First-principles data

| crystal | space group | theory | result |
|---|---|---|---|
| TaV2Au2C2 | P6_3/mmc | DFT-r2SCAN | calculated band gap 0.00 eV |
| AgInZrF8 | P-1 | DFT-HSE06 | magnetic moment 0.00 μB per atom |
| LiMg2Hf2TaN6 | Fddd | DFT-r2SCAN | calculated least direct gap 0.96 eV |
| Zn(NH2)F | Pmm2 | DFT-HSE06 | calculated band gap 4.64 eV |
| BaRuO4 | Pna2_1 | DFT-r2SCAN | magnetic moment 0.00 μB per atom |
| Co3Ni4Ga5 | P3m1 | DFT-r2SCAN | formation energy -0.23 eV per atom |
| La2O2Se | P-3m1 | the study of doping limits (r2SCAN, against HSE06's band edges) | p-type doping limit above the valence-band top -0.01 eV; n-type doping limit below the conduction-band bottom -0.36 eV |
| KY2CuSe4 | Cmcm | r2SCAN+rVV10 | bulk modulus 51 GPa |
| Mn11NiP23N | P1 | DFT-r2SCAN | formation energy -0.37 eV per atom |
| Ba9Ni4Sn5O27 | R-3m | G0W0 from r2SCAN | calculated excess of the least direct gap over the band gap by G0W0, before the exciton 0.03 eV |
| SrLaHfIrO6 | Pc | DFT-r2SCAN | shear modulus 69 GPa; Young's modulus 185 GPa |
| Sr3Pr4O9 | C2/m | DFT-r2SCAN | volume 17.1 Å³ per atom |